- Ba₆Mg₆AsP₅H₆ [P31m]: DFT-PBEsol harmonic average of the effective mass of holes over crystal directions 0.476 m_e, BaMgAsH–BaMgPH mixing energy (P3m1 endmembers as reference) 0.494 meV atom⁻¹
- As₂Se₃ [P3̄m1], nanosheet, 2 ML: GLLB-SC harmonic average of the effective mass of holes over crystal directions 0.619 m_e
- TeAsCl [P3m1], nanosheet, 2 ML: MS0 harmonic average of the effective mass of holes over crystal directions 0.817 m_e
- RbCaF₃ [P4/mbm]: DFT (LDA) (remark: doubtful) harmonic average of the effective mass of holes over crystal directions 4.654 m_e
- RbNa4I5 [C2/m]: DFT-PBEsol harmonic average of the effective mass of holes over crystal directions 0.830 m_e, VRH shear modulus G 7.63 GPa, VRH Young's modulus 19.58 GPa, Voigt-Reuss-Hill Poisson ratio ν_VRH 0.283, longitudinal sound velocity v_l (polycrystalline) 2.586 km/s
- KSnH [P2₁/m]: r2SCAN+SOC harmonic average of the effective mass of holes over crystal directions 0.391 m_e
- VTe₂H [R3m], nanosheet, 1 monolayer: r2SCAN+D3(BJ) harmonic average of the effective mass of holes over crystal directions 0.360 m_e
- BeCdSe2 [I-42d]: vdW-DF-cx harmonic average of the effective mass of holes over crystal directions 0.359 m_e
- YScInN₃ [P4/nmm]: DFT (r2SCAN) harmonic average of the effective mass of holes over crystal directions 0.410 m_e
- Sr₂B₄SnPbS₁₂ [P1̄]: PBEsol+D3(BJ) harmonic average of the effective mass of holes over crystal directions 0.773 m_e
- BaAu2SnS4 [I222]: DFT-PBEsol harmonic average of the effective mass of holes over crystal directions 0.477 m_e, VRH shear modulus G 10.44 GPa, VRH Young's modulus 28.27 GPa, Voigt-Reuss-Hill Poisson ratio ν_VRH 0.355, longitudinal sound velocity v_l (polycrystalline) 2.700 km/s
- K5AuO2Te [P4/mmm]: DFT-PBEsol harmonic average of the effective mass of holes over crystal directions 1.840 m_e, VRH shear modulus G 11.79 GPa, VRH Young's modulus 30.49 GPa, elastic modulus C11 44.85 GPa, elastic modulus C12 8.55 GPa, elastic modulus C13 14.78 GPa